{"compound": "Mn at the Σ7 (321)[-111] symmetric tilt grain boundary in fcc Rh", "system": "substituting for Rh, 1.23 solute atoms per nm²", "method": "PBEsol + Landauer transport", "remark": "the same calculation in r2SCAN missed its lab check on pure metals' clean boundaries; what a magnetic solute adds depends strongly on the functional; may not be converged", "spin-up channel area-specific resistance [fΩ m²]": 1.05, "RA_↓ [fΩ m²]": 1.10}
{"compound": "Sr-substituted polar orthorhombic HfO2 with Sr on 3.12% of cation sites and 1.56% of the O sites vacant to compensate it", "system": "(111) film, -2% biaxial strain, one Hf31SrO63 SQS, lowest-barrier unconstrained switching path found, 32 f.u.", "method": "GGA-PBEsol", "remark": "not checked against measurements", "polarization switching barrier [meV per formula unit]": 26.5}
{"compound": "SiH3SiH2 adsorbed on Si-terminated CoSi2(111) with 16.1 × 10¹⁴ atoms/cm² of predeposited Si", "system": "slab area 1.12 × 10⁻¹⁴ cm² per cell", "method": "rev-vdW-DF2", "remark": "this method missed its lab check on clean surfaces; a bond is so stretched that an adsorbate may be little more than its pieces", "change in adsorption energy relative to the clean surface (positive = weaker binding) [eV]": 0.53}
{"compound": "P at the Σ9 (221)[1-10] symmetric tilt grain boundary in fcc Ir", "system": "interstitial site, solute coverage 1.13 atoms/nm²", "method": "r²SCAN", "minimum P-Ir distance [Å]": 2.21, "net atomic charge of the P solute from Bader analysis [e]": 0.34, "change in grain boundary normal expansion with respect to the clean boundary [Å]": 0.11}
{"compound": "gaseous osmium tetroxide (OsO4)", "system": "Os atom (bonded to 4 O), molecule in vacuo", "method": "PBEsol ΔSCF on r2SCAN+rVV10 geometries", "remark": "its lab check passed, but lacked some of these elements; its calibration, in a metal, may not carry over; functionals disagree widely; less sure for a transition metal in a compound", "Os 4f7/2 core ionization energy (vacuum-level reference, calibrated using one measured peak) [eV]": 64.46}
{"compound": "gas-phase reaction ZrCl3(OSiH3) → ZrCl2(OSiH3) + Cl", "method": "a collision-limit estimate on PBE0-D3(BJ)", "remark": "not checked against measurements", "log10 of the upper-bound first-order rate constant (s⁻¹) in the high-pressure limit at 200 °C": -35.1, "log10 of the upper-bound first-order rate constant (s⁻¹) in the high-pressure limit at 300 °C": -25.8, "log10 of the upper-bound first-order rate constant (s⁻¹) in the high-pressure limit at 400 °C": -19.3}
{"compound": "4-atom Bi nucleus on a Cu(100) substrate", "system": "lowest-energy flat-lying configuration", "method": "r2SCAN+rVV10", "d_min(Bi-Bi) in the cluster [Å]": 3.16, "closest contact with a surface Cu atom [Å]": 2.61, "total Bader charge of the cluster [e]": 0.36, "net spin magnetisation of the cluster by Hirshfeld partitioning [μB]": 0.0, "adhesion energy relative to the free cluster frozen in its supported geometry (positive = bound) [eV]": 8.31}
{"compound": "Pb2ZrTiO6", "space_group": "R3m", "system": "Ru on Pb's site, on the 3a site with 9 O neighbours at a mean 2.77 Å", "method": "DD-RSH-CAM", "remark": "this charge state isn't settled", "distance between Ru and its nearest neighbor O in the +5 charge state [Å]": 1.59, "magnitude of the Ru displacement from its lattice site for defect charge +5 [Å]": 1.00, "distance between Ru and its nearest neighbor O in the +4 charge state [Å]": 1.58, "magnitude of the Ru displacement from its lattice site for defect charge +4 [Å]": 1.00, "distance between Ru and its nearest neighbor O in the +1 charge state [Å]": 1.94, "magnitude of the Ru displacement from its lattice site for defect charge +1 [Å]": 1.32}
{"compound": "C + F⁻ dissociation channel of gas-phase CF⁻", "method": "ωB97M-V//ωB97X-D3(BJ)", "remark": "not checked against measurements", "D(0 K) [eV]": 2.86}
{"compound": "hydrogen-terminated silicon (100)-(2×1) with one hydrogen atom at each end of every dimer", "system": "gain peak (mostly the antisymmetric C-H stretch of CH3 bonded to C) in the infrared difference spectrum (after less before, reacting groups only, field normal to the surface, 20 cm-1 line width) of the step Si-H* + Hf(NEtMe)4 → Si-Hf(NEtMe)3* + HNEtMe, computational cell 1.2 nm² in area", "method": "r2SCAN+rVV10", "remark": "the product may have lower forms", "ω_harm [cm⁻¹]": 3087}
{"compound": "gas-phase dissociative ionization e⁻ + NEt3 → CH3CHN(CH2CH3)2 + H⁺ + 2 e⁻", "system": "parent molecule: triethylamine", "method": "ωB97M-V//ωB97X-D3(BJ)", "thermodynamic threshold energy at 0 K [eV]": 17.23}
{"compound": "free pair of neutral titanium and xenon atoms", "system": "lowest state found, referenced to the free atoms", "method": "scalar-relativistic LDA", "remark": "not checked against measurements", "energy relative to the separated atoms at R = 0.25 Å [eV]": 11850.5, "energy relative to the separated atoms at R = 0.3 Å [eV]": 7622.4, "energy relative to the separated atoms at R = 0.35 Å [eV]": 5149.1, "energy relative to the separated atoms at R = 0.4 Å [eV]": 3625.1, "energy relative to the separated atoms at R = 0.45 Å [eV]": 2640.2, "energy relative to the separated atoms at R = 0.5 Å [eV]": 1949.2}